{"compound": "SmEuCuS3", "space_group": "Pnma", "method": "r2SCAN meta-GGA", "total magnetic moment without the Sm 4f contribution [μB per formula unit]": 0.00}
{"compound": "Li2CeSmSe4", "space_group": "P2/m", "method": "r2SCAN meta-GGA", "total magnetic moment without the Sm 4f contribution [μB per formula unit]": 0.00}